{"compound": "C4H10N4O2", "space_group": "P2_1/c", "method": "r²SCAN+rVV10", "calculated minimum direct band gap [eV]": 4.76}
{"compound": "BaLuCo4O7", "space_group": "Pna2_1", "method": "r²SCAN+U", "bulk elastic modulus [GPa]": 128}
{"compound": "Ca3Al2As4", "space_group": "Pnnm", "method": "DFT (r2SCAN)", "average volume per atom [Å³ per atom]": 24.1}
{"compound": "Pa2O2Se2S", "space_group": "R-3m", "method": "r²SCAN+rVV10", "electron occupation of the 4p subshell per selenium atom": 4.2, "VBM-referenced center of mass of the occupied Se 4p partial DOS [eV]": -1.67, "electron occupation of the 3p subshell per sulfur atom": 4.5, "VBM-referenced center of mass of the occupied S 3p partial DOS [eV]": -2.58}